PBEsol predicts that gallium tantalum niobium oxide (Ga2TaNbO8) [#65] has a computed band-gap energy of 1.8 eV.
SCAN predicts that SrNiZnAl2 [I4mm] has a near-Fermi-level density of states (DOS, window half-width ≈ 0.2 eV) of 0.585 states/eV per atom.
PET-OMat-S (machine-learned potential) gives NaLi2BiI6 [R3] a volume per atom of 37 A^3/atom.
MACE-MPA-0 (machine-learned potential) predicts that GaPO4 [#82] (uniaxial strain ε = +0.5% along [110]) has a strain energy of 0.045 meV atom⁻¹ and a uniaxial stress (+ tensile, − compressive) of 0.178 GPa.
PBEsol predicts that InAlBP3 [#8] (uniaxial strain ε = -1.2% along [010]) has a unit-cell parameter a of 12.41 Å, a lattice parameter b of 3.612 Å, a length of lattice vector c of 5.430 Å, a crystal density of 3.721 g/cm³, a nearest-neighbor distance averaged over all atoms of 2.139 Å and a min. Al–1NN distance of 2.332 Å.
PBEsol gives BaSrBiTaO6 [#8] a harmonic average of the effective mass of holes over crystal directions of 0.479 mₑ and a highest phonon frequency at q = 0 for the cell used in the calculation of 752.5 cm⁻¹.
SCAN gives rubidium magnesium silver telluride (RbMgAgTe2) [#119] (uniaxial strain ε = +0.5% along [001]) a volume per atom of 32 A^3/atom.
PBEsol predicts that CuNiZn2 [P4/mmm] has a lowest ω_opt(Γ) (< 0 if imaginary) of 132.2 cm⁻¹.
HSE06 gives Zr7Au intermetallic [#123] a computed band-gap energy of 0.0 eV.
MS-B86bl predicts that zirconium tantalum titanium germanide (Zr4Ta3TiGe4) [#121] has a ΔE_f of -0.7 eV/atom.
HSE06 gives Ti4CN3 [#65] a near-Fermi-level density of states (DOS, window half-width ≈ 0.2 eV) of 0.247 states/eV per atom.
r²SCAN gives Zr6CN5 [#162] (at the lattice parameters of Nb6CN5) an ab-plane electron-phonon resistivity at 300 K of 18.88 uOhm cm, a ρ_c (phonon-limited, 300 K) of 11.41 uOhm cm, a total EPC strength λ of 0.371 and an average distance an electron travels between collisions at 300 K of 10.08 nm.